Computed values

## amorphous InGaZnO4, O atom (bonded to 1 In and 2 Ga; to 1 In, 1 Ga and 1 Zn without the defect; 2.71 Å from the defect) at interstitial H (charge -1; as H on metal; nearest metals Zn at 1.7 Å, In at 1.9 Å, Zn at 2.6 Å, Zn at 3.4 Å and Ga at 3.4 Å)
HSE06 on r2SCAN geometries results
remark: such values missed their lab check; a learned potential made the glass; usually not the lowest form at this charge
quadrupole coupling C_Q of ¹⁷O: 4.02 MHz